With DFT-PBEsol, we obtain for Ba2Ir2Al7Sn [P2/m] (remark: without LO-TO splitting) an ω_max(Γ) of 470 cm⁻¹.
Calculations on TiTa3CN3 [P3m1] with MACE-MPA-0 (machine-learned potential) (remark: without LO-TO splitting) yield an ω_max(Γ) of 555 cm⁻¹.
Calculations on MgPd2Ag [P4/mmm] with DFT-PBEsol (remark: without LO-TO splitting) yield an ω_max(Γ) of 251 cm⁻¹.
With DFT-PBEsol, we obtain for La2SiO2 [I4/mmm] (remark: without LO-TO splitting) an ω_max(Γ) of 461 cm⁻¹.
Calculations on Ba2SrBr6 [P-62m] with SevenNet-l3i5 (machine-learned potential) (remark: without LO-TO splitting) yield an ω_max(Γ) of 135 cm⁻¹.
Calculations on FeNi2Al4 [I4/mmm] with MACE-MPA-0 (machine-learned potential) (remark: without LO-TO splitting) yield an ω_max(Γ) of 379 cm⁻¹.
Calculations on Ba4Zn3Al [Pmm2] with PET-OMAD-S (machine-learned potential) (remark: without LO-TO splitting) yield an ω_max(Γ) of 294 cm⁻¹.
Calculations on ZrNbMnFe [F-43m] with DFT (r2SCAN) (remark: without LO-TO splitting) yield an ω_max(Γ) of 254 cm⁻¹.